Computed values

one Ga atom on free-standing monolayer 1H-TaS2 with O in place of one S of the upper face (where it lands from below) was studied in rev-vdW-DF2, where its Bader charge of Ga equals 0.64 e, its Hirshfeld moment of Ga equals 0.00 μB, its net spin moment equals 0.0 μB, its shortest Ga-S distance equals 2.71 Å and its shortest Ga-Ta distance equals 3.54 Å.